Computed values

crystal; space group; functional; shear modulus μ [GPa]; E [GPa]
LiMgAl4V6O16; R3m; r²SCAN; 88; 230
BeGaAlSiN4; Pc; r²SCAN; 148; 362
half-Heusler MnCoSb; F-43m; r²SCAN; 61; 153
Cr3Sb5O16; C2/c; r2SCAN+U; 101; 257
Sn4Os3O14; Pmn21; r²SCAN; 103; 271
Sr5Mg21Ge15; P4/m; r²SCAN; 37; 90
Hf5Os8Ga5; Cmmm; r²SCAN; 121; 309
Fe5Rh4Al; Amm2; r²SCAN; 109; 278
aluminium oxyfluoride; Pnma; r²SCAN; 65; 160
Ga2Ti2Sn2O9; Pbam; r²SCAN; 57; 145
Mg3Ga4O9; C2/m; r²SCAN; 95; 240
Hf2Zr2TiC4N; C2/m; r²SCAN; 193; 459
ordered Na0.5Li0.5BaB6Se; C2221; r²SCAN; 60; 142
Cs3Sc8Th3S16; R-3m; GGA-PBEsol; 34; 85
KCuTe; P63/mmc; r²SCAN; 21; 52
CoAl2Te4; P-3m1; r2SCAN+rVV10; 18; 45